Simulation summary

| Compound | Space group | System | experiment | Theory | Remark | Result |
|---|---|---|---|---|---|---|
| orthorhombic Cu2GaAlO4 | Pnnm | - | - | PBEsol | - | arithmetic mean of the Voigt and Reuss shear moduli 70.98 GPa; polycrystalline Young's modulus (Hill) 187.5 GPa; Voigt-Reuss-Hill Poisson ratio ν_VRH 0.321; polycrystalline longitudinal sound velocity 6.860 km s⁻¹; polycrystalline transverse sound velocity 3.522 km s⁻¹ |
| NbMoC2 | P-3m1 | - | - | LDA | - | average DOS within approximately ±0.4 eV of the Fermi level 0.617 states/eV per atom |
| rhombohedral LiCuHBr | R3m | (11-20) face, 5.6 Å film | - | PBEsol | doubtful: it includes the strain energy of another functional's geometry | surface energy σ 0.18 J/m^2 |
| VMnB2 | Amm2 | (010) surface, 9.0 Å film | - | PBEsol | - | degree of spin polarisation around E_F 10.07 % |
| omega-phase Ti | - | (10-10) face, 10.6 Å film | - | PBE | - | average DOS within approximately ±0.2 eV of the Fermi level 1.322 states/eV per atom |
| hexagonal MoN | P6_3/mmc | point defect W_Mo (site 1 of 2), 1 in 16 | - | LDA | - | average DOS within approximately ±0.4 eV of the Fermi level 0.416 states/eV per atom |
| CaF2-type NiSi2 | - | (111) face, 15.7 Å film | NiSi2 (Fm-3m): work function = 5.03 eV | PBEsol | - | vacuum work function 4.65 eV |
| body-centered cubic Sr | - | (311) face, 6.5 Å film | - | PBEsol | - | surface energy σ 0.45 J/m^2 |
| tetragonal CuO | P4_2/mmc | (101) face, 7.7 Å film | - | PW91 | doubtful: it includes the strain energy of another functional's geometry | surface energy σ 0.63 J/m^2 |
| trigonal Mg2ZnO3 | P-3m1 | - | - | HSE06@PBE | - | computed energy band gap 4.97 eV |
| rhombohedral PbCdSSe | R3m | (11-20) face, 4.1 Å film | - | optB86b-vdW | - | EA 3.43 eV |
| tetragonal Li2TiSiO5 | P4/nmm | - | - | PBEsol | - | computed largest E_g near the Fermi energy 3.341 eV; computed energy of the lowest unoccupied state relative to the highest occupied state 3.341 eV |